1. shorted metal/ferroelectric/metal capacitor with a tetragonal BaTiO3 (001) film (space group P4mm) between a SrO-ended SrRuO3(001) bottom contact and a Pd(001) top contact, 17 cation planes thick, ending in TiO2, cubic perovskite SrRuO3 and fcc Pd strained to fit the film, abrupt single-domain model, polarized away from the top interface, reached by spontaneous reversal from the opposite polarity, planes counted from the interface that the polarization points away from: r2SCAN+rVV10 (remark: not checked against measurements) mean cation Bader charge in cation plane 1 2.19 e, mean cation Bader charge in cation plane 2 1.57 e, mean cation Bader charge in cation plane 3 2.29 e, mean cation Bader charge in cation plane 4 1.56 e, mean cation Bader charge in cation plane 5 2.29 e, mean cation Bader charge in cation plane 6 1.56 e
2. Mo(110)/w-Al0.67Sc0.33N(0001)/Mo(110) capacitor in short circuit, 8 cation planes thick, ordered alloy with zigzag chains of the rarer cation, bcc Mo strained to fit the film, single domain, with Si in place of all the outermost cations at its top interface, polarized toward the top interface, planes counted from the interface that the polarization points away from: r2SCAN+rVV10 (remark: not checked against measurements) mean cation Bader charge in cation plane 1 2.18 e, mean cation Bader charge in cation plane 2 2.23 e, mean cation Bader charge in cation plane 3 2.23 e, mean cation Bader charge in cation plane 4 2.23 e, mean cation Bader charge in cation plane 5 2.22 e, mean cation Bader charge in cation plane 6 2.23 e
3. Mo/o-Hf0.5Zr0.5O2/Mo stack in short circuit ((001)-oriented Pca2_1 film, (110)-oriented metal), 8 cation planes thick, ordered alloy, bcc Mo strained to fit the film, abrupt single-domain model, polarization counted from cubic fluorite, polarized from bottom to top, one added O atom between cation planes 5 and 6 from the bottom, one per 79 Å², neutral cell, planes counted from the interface the polarization points away from: r2SCAN+rVV10 (remark: not checked against measurements; the added atom left the layer that it was put in; the defect may be spread over several sites) mean cation Bader charge in cation plane 1 2.47 e, mean cation Bader charge in cation plane 2 2.67 e, mean cation Bader charge in cation plane 3 2.67 e, mean cation Bader charge in cation plane 4 2.67 e, mean cation Bader charge in cation plane 5 2.67 e, mean cation Bader charge in cation plane 6 2.67 e
4. wurtzite GaN (0001) film sandwiched between short-circuited RuO2-terminated SrRuO3(001) electrodes, 8 cation planes thick, cubic perovskite SrRuO3 strained to fit the film, single domain, planes counted from the interface that the polarization points away from: r2SCAN+rVV10 (remark: not checked against measurements; an electrode reconstructed; an interface reacted) mean cation Bader charge in cation plane 1 1.64 e, mean cation Bader charge in cation plane 2 1.62 e, mean cation Bader charge in cation plane 3 1.62 e, mean cation Bader charge in cation plane 4 1.62 e, mean cation Bader charge in cation plane 5 1.62 e, mean cation Bader charge in cation plane 6 1.62 e
5. a shorted capacitor of wurtzite Zn0.67Mg0.33O (0001) between Mo-ended MoN(0001) electrodes, 8 cation planes thick, ordered alloy with zigzag chains of the rarer cation, NiAs-type MoN strained to fit the film, single domain, planes counted from the interface that the polarization points away from: r2SCAN+rVV10 (remark: not checked against measurements; an interface reacted) mean cation Bader charge in cation plane 1 1.03 e, mean cation Bader charge in cation plane 2 1.40 e, mean cation Bader charge in cation plane 3 1.40 e, mean cation Bader charge in cation plane 4 1.40 e, mean cation Bader charge in cation plane 5 1.40 e, mean cation Bader charge in cation plane 6 1.40 e
6. W/o-Hf0.5Zr0.5O2/W stack in short circuit ((001)-oriented Pca2_1 film, (110)-oriented metal), 8 cation planes thick, ordered alloy, bcc W strained to fit the film, abrupt single-domain model, polarization counted from cubic fluorite, polarized from bottom to top, one added O atom between cation planes 5 and 6 from the bottom, one per 79 Å², neutral cell, planes counted from the interface the polarization points away from: r2SCAN+rVV10 (remark: not checked against measurements) mean cation Bader charge in cation plane 1 2.46 e, mean cation Bader charge in cation plane 2 2.67 e, mean cation Bader charge in cation plane 3 2.67 e, mean cation Bader charge in cation plane 4 2.67 e, mean cation Bader charge in cation plane 5 2.67 e, mean cation Bader charge in cation plane 6 2.66 e
7. metal-ferroelectric-metal stack of (001)-oriented P4mm BaTiO3 and Fe(001) electrodes at zero bias, 16 cation planes thick, ending in TiO2 below and BaO above, bcc Fe strained to fit the film, abrupt single-domain model, polarized away from the top interface, planes counted from the interface that the polarization points away from: r2SCAN+rVV10 (remark: not checked against measurements) mean cation Bader charge in cation plane 1 1.45 e, mean cation Bader charge in cation plane 2 2.27 e, mean cation Bader charge in cation plane 3 1.56 e, mean cation Bader charge in cation plane 4 2.28 e, mean cation Bader charge in cation plane 5 1.56 e, mean cation Bader charge in cation plane 6 2.29 e
8. Ru/o-Hf0.5Zr0.5O2/Ru stack in short circuit ((111)-oriented Pca2_1 film, (0001)-oriented metal), 6 cation planes thick, ordered alloy, hcp Ru strained to fit the film, abrupt single-domain model, polarization counted from cubic fluorite, polarized from bottom to top, with one O vacancy just under cation plane 6 from the bottom (by its place in the cubic fluorite), on a site that is fourfold in the bulk, one per 45 Å², neutral cell, planes counted from the interface that the polarization points away from: r2SCAN+rVV10 (remark: not checked against measurements; the vacancy moved to another sort of site, and these values are for that one) mean cation Bader charge in cation plane 1 2.57 e, mean cation Bader charge in cation plane 2 2.67 e, mean cation Bader charge in cation plane 3 2.67 e, mean cation Bader charge in cation plane 4 2.67 e, mean cation Bader charge in cation plane 5 2.67 e, mean cation Bader charge in cation plane 6 2.41 e
9. W/o-ZrO2/W stack in short circuit ((001)-oriented Pca2_1 film, (110)-oriented metal), 8 cation planes thick, bcc W strained to fit the film, abrupt single-domain model, polarization counted from cubic fluorite, with 1/2 O added for each outermost cation at its top interface, polarized toward the top interface, planes counted from the interface that the polarization points away from: r2SCAN+rVV10 (remark: not checked against measurements) mean cation Bader charge in cation plane 1 2.45 e, mean cation Bader charge in cation plane 2 2.68 e, mean cation Bader charge in cation plane 3 2.68 e, mean cation Bader charge in cation plane 4 2.68 e, mean cation Bader charge in cation plane 5 2.68 e, mean cation Bader charge in cation plane 6 2.68 e
10. Ag(001)/w-AlN(0001)/Ag(001) capacitor in short circuit, film: 8 cation layers, single domain, electrodes: FCC Ag strained to film, interfaces: abrupt, layer numbering: ascending in the direction of P: r2SCAN+rVV10 (remark: not checked against measurements; the electrode is strained by up to 7.0%; an electrode reconstructed) mean cation Bader charge in cation plane 1 2.39 e, mean cation Bader charge in cation plane 2 2.40 e, mean cation Bader charge in cation plane 3 2.40 e, mean cation Bader charge in cation plane 4 2.40 e, mean cation Bader charge in cation plane 5 2.40 e, mean cation Bader charge in cation plane 6 2.40 e
11. shorted thin-film capacitor of wurtzite-structured Ga0.67Sc0.33N(0001) with Ir-terminated IrAl(001) as top and bottom electrodes, N = 8 cation planes, zigzag-chain ordering of the minority cation, IrAl (CsCl type) strained to the film, sharp interfaces, monodomain, planes counted along P: r2SCAN+rVV10 (remark: not checked against measurements) mean cation Bader charge in cation plane 1 1.69 e, mean cation Bader charge in cation plane 2 1.70 e, mean cation Bader charge in cation plane 3 1.70 e, mean cation Bader charge in cation plane 4 1.70 e, mean cation Bader charge in cation plane 5 1.70 e, mean cation Bader charge in cation plane 6 1.70 e
12. shorted thin-film capacitor of wurtzite-structured Al0.67Sc0.33N(0001) with Ti-terminated TiN(111) as top and bottom electrodes, 8 cation planes thick, ordered alloy with zigzag chains of the rarer cation, rock-salt TiN strained to fit the film, single domain, with Mg in place of all the outermost cations at its top interface, polarized away from the top interface, planes counted from the interface that the polarization points away from: r2SCAN+rVV10 (remark: not checked against measurements; the electrode is strained by up to 5.6%) mean cation Bader charge in cation plane 1 1.67 e, mean cation Bader charge in cation plane 2 2.23 e, mean cation Bader charge in cation plane 3 2.24 e, mean cation Bader charge in cation plane 4 2.24 e, mean cation Bader charge in cation plane 5 2.24 e, mean cation Bader charge in cation plane 6 2.24 e
13. (001)-oriented polar orthorhombic Hf0.5Zr0.5O2 film (space group Pca2_1) between two short-circuited RuAl(110) electrodes, 8 cation planes thick, ordered alloy, CsCl-type RuAl strained to fit the film, abrupt single-domain model, polarization counted from cubic fluorite, with 1/2 F added for each outermost cation at its top interface, polarized toward the top interface, planes counted from the interface that the polarization points away from: r2SCAN+rVV10 (remark: not checked against measurements) mean cation Bader charge in cation plane 1 2.50 e, mean cation Bader charge in cation plane 2 2.67 e, mean cation Bader charge in cation plane 3 2.67 e, mean cation Bader charge in cation plane 4 2.67 e, mean cation Bader charge in cation plane 5 2.67 e, mean cation Bader charge in cation plane 6 2.67 e
14. shorted metal-ferroelectric-metal structure of Pca2_1 Hf0.5Zr0.5O2(001) with Ti-terminated TiN(111) as top and bottom electrodes, 8 cation planes thick, ordered alloy, rock-salt TiN strained to fit the film, single domain, polarization counted from cubic fluorite, with Si in place of all the outermost cations at its top interface, polarized away from the top interface, planes counted from the interface that the polarization points away from: r2SCAN+rVV10 (remark: not checked against measurements; an interface reacted; the film became distorted at an interface) mean cation Bader charge in cation plane 1 2.36 e, mean cation Bader charge in cation plane 2 2.68 e, mean cation Bader charge in cation plane 3 2.67 e, mean cation Bader charge in cation plane 4 2.67 e, mean cation Bader charge in cation plane 5 2.67 e, mean cation Bader charge in cation plane 6 2.64 e
15. Pt(111)/w-Al0.67Sc0.33N(0001)/Pt(111) capacitor in short circuit, 8 cation planes thick, ordered alloy with zigzag chains of the rarer cation, fcc Pt strained to fit the film, abrupt single-domain model, with W in place of the metal of the electrode's first plane at its top interface, polarized toward the top interface, planes counted from the interface that the polarization points away from: r2SCAN+rVV10 (remark: not checked against measurements; an electrode reconstructed) mean cation Bader charge in cation plane 1 2.23 e, mean cation Bader charge in cation plane 2 2.23 e, mean cation Bader charge in cation plane 3 2.23 e, mean cation Bader charge in cation plane 4 2.23 e, mean cation Bader charge in cation plane 5 2.23 e, mean cation Bader charge in cation plane 6 2.23 e
16. metal-ferroelectric-metal stack of (001)-oriented P4mm PbZr0.5Ti0.5O3 and Pt(001) electrodes at zero bias, 16 cation planes thick, ending in (Zr,Ti)O2 below and PbO above, ordered alloy, fcc Pt strained to fit the film, abrupt single-domain model, polarized toward the top interface, planes counted from the interface that the polarization points away from: r2SCAN+rVV10 (remark: not checked against measurements) mean cation Bader charge in cation plane 1 2.39 e, mean cation Bader charge in cation plane 2 1.41 e, mean cation Bader charge in cation plane 3 2.46 e, mean cation Bader charge in cation plane 4 1.40 e, mean cation Bader charge in cation plane 5 2.46 e, mean cation Bader charge in cation plane 6 1.40 e